| compound | symmetry | method | remark | excess enthalpy over a mechanical mixture of Immm Sc4InN5 and Immm Ga4InN5 [meV atom⁻¹] |
|---|---|---|---|---|
| Sc3GaInN5 | Imm2, #44 | vdW-DF2 | doubtful: the cell and its end members may not have kept one structure | 18.13 |